Computed values

At the DFT-r2SCAN level, Ca2ZrPt3Ge4 in #115 shows a density of states within about 0.4 eV of the Fermi energy of 0.417 states/eV per atom.
According to HSE12, a neutral Pd-on-Bi antisite in Bi2Pd in Pa-3 (24-atom cell) has a density of states within about 0.4 eV of the Fermi energy of 0.386 states/eV per atom.
At the DFT-r2SCAN level, Ti2TaAl9 in #12 shows a density of states within about 0.4 eV of the Fermi energy of 0.327 states/eV per atom.
At the HISS level, a neutral Pd-site vacancy (4-fold site) in Pd5S2 in #2 (calculated in a cell of 28 atoms) shows a density of states within about 0.4 eV of the Fermi energy of 0.353 states/eV per atom.
At the DFT-HSE06 level, MgTiGa2 in #123 shows a density of states within about 0.4 eV of the Fermi energy of 0.301 states/eV per atom.
At the DFT (LDA) level, Ti7VSi8 in #47 shows a density of states within about 0.4 eV of the Fermi energy of 0.637 states/eV per atom.
According to HISS, Hf4Mn3Ir in #47 (remark: doubtful: the cells may be in different spin or electronic states, so their differences needn't come from the stated change) has a density of states within about 0.4 eV of the Fermi energy of 0.256 states/eV per atom, a spin polarization near the Fermi level of -10.87 % and a maximum spin magnetic moment on a single atom of 1.273 μ_B.
According to vdW-DF3-opt2, a sheet of TaSn2Se6 has a density of states within about 0.4 eV of the Fermi energy of 0.276 states/eV per atom.
According to N12, a neutral Cu-site vacancy in Sc3HfCu2 in #123 (calculated in a cell of 24 atoms) has a density of states within about 0.4 eV of the Fermi energy of 1.178 states/eV per atom.
According to TM, TiNbSn4 in I4/mcm has a density of states within about 0.4 eV of the Fermi energy of 0.658 states/eV per atom.
According to DFT-PBEsol, a Nb atom occupying a Ti lattice site in Zr3Ti2Sb3 in #193 (1 out of 8) has a density of states within about 0.4 eV of the Fermi energy of 0.904 states/eV per atom.
At the r2SCAN+rVV10 level, Zr4FeCo in #97 shows a density of states within about 0.4 eV of the Fermi energy of 0.934 states/eV per atom.
At the DFT-r2SCAN level, Ag substituting for Pt in Pt2ZnGa2 in P-3m1 (8.33% Ag) shows a density of states within about 0.4 eV of the Fermi energy of 0.274 states/eV per atom.
According to DFT (LDA), V2MoIr in #225 has a density of states within about 0.4 eV of the Fermi energy of 1.180 states/eV per atom.
According to DFT-r2SCAN, IrRh2Pt12 in I4/m has a density of states within about 0.4 eV of the Fermi energy of 1.485 states/eV per atom and a ΔE_mix vs. I4/m RhPt4 and I4/m IrPt4 of -1.353 meV/atom.
According to HSE12s, beta-Ti3Au has a density of states within about 0.4 eV of the Fermi energy of 0.696 states/eV per atom.